DFT results

compound & system & method & remark & principal component of A(⁶¹Ni) with the smallest absolute value [MHz] & intermediate-magnitude principal value of the ⁶¹Ni hyperfine tensor [MHz] & ⁶¹Ni principal hyperfine coupling constant (largest in magnitude) [MHz] & ⁶¹Ni core-polarisation contact hyperfine term [MHz] \\
\hline
sinoite (Si2N2O) & Ni on the Si site, charge 0, spin 2, about C1 symmetry, nucleus: Ni with 1 O at 1.77 Å and 3 N at 1.84 to 1.90 Å, part of the defect and with the most spin & HSE06 hybrid DFT & transition-metal guests' couplings missed their lab check; much of the isotropic part may be the PAW potential's error; the orbital term is left out, and may be large & 37.4 & 45.9 & 68.7 & 46.8 \\